Simulation summary

Within LAK on r2SCAN geometries, an O atom (bonded to 3 Ga and 1 Zn; 3.29 Å from the defect) at interstitial H (charge +1; as a hydroxyl; nearest metals Zn at 2.5 Å, Ga at 2.6 Å, In at 2.6 Å, Ga at 2.8 Å and Ga at 2.8 Å) in a-InGaZnO (In:Ga:Zn = 1:4:1) (remark: such values missed their lab check; a learned potential made the glass; includes a lasting rearrangement of the glass) is found to have a ¹⁷O QCC (C_Q) of 3.58 MHz.